First-principles data

Re4TaW2 (space group I4mm) | r2SCAN+rVV10 | DOS within ~0.2 eV of EF: 0.715 states/eV per atom
L21 Co2CrGe, -1.5% biaxial strain parallel to (110) | PBEsol | DOS within ~0.2 eV of EF: 0.602 states/eV per atom | avg. Fermi velocity vF: 1.915 10⁵ m/s | spin polarization around the Fermi energy: 96.70 % | highest spin magnetic moment among all atomic sites: 2.075 μ_B | E_MAE (easy axis > 0): 0.001 meV per atom | Ku: 0.009 MJ/m³
CaCu3O4 (space group Cmmm) | r²SCAN (remark: doubtful: the run may have ended in a false, metastable or unconverged electronic or spin state) | DOS within ~0.2 eV of EF: 0.372 states/eV per atom
Ru7Sn3 (space group C2/m) | r²SCAN | DOS within ~0.2 eV of EF: 1.061 states/eV per atom
CY3 (space group R-3m), at 1.5 gigapascals | r²SCAN | DOS within ~0.2 eV of EF: 1.051 states/eV per atom | avg. Fermi velocity vF: 1.837 10⁵ m/s
AsNiZr (space group Cmcm) | rev-vdW-DF2 | DOS within ~0.2 eV of EF: 0.846 states/eV per atom
CuNiTi (space group Cmcm) | MS-PBEl | DOS within ~0.2 eV of EF: 0.904 states/eV per atom
NbS (space group P4/nmm) | LAK (remark: doubtful: it relaxed to a cell whose proportions differ from the given one's by over 8%) | DOS within ~0.2 eV of EF: 0.719 states/eV per atom | avg. Fermi velocity vF: 4.226 10⁵ m/s